DFT results

Crystal; Symmetry; System; Functional; Result
LaAu2AgZn2; P-3m1; -; MACE-MPA-0 (machine-learned potential); wavenumber of the lowest-lying optical phonon at the Brillouin zone centre (negative if imaginary) 52.01 cm⁻¹
KAsF4; C2; +0.75% biaxial strain in the (001) plane; G0W0+BSE; "electron–hole binding energy of the lowest direct excitonic state 2.253 eV; lowest dipole-allowed exciton energy 6.304 eV; n at 589 nm including e–h interaction 1.503"
ZnPd3Mg2; P4/mmm; -; N12; electronic DOS in a window of about ±0.2 eV centered on the Fermi energy 0.313 states/eV per atom
Ru2TiSb; P4/mmm; -; r2SCAN meta-GGA; atomic volume 15.5 Å³ per atom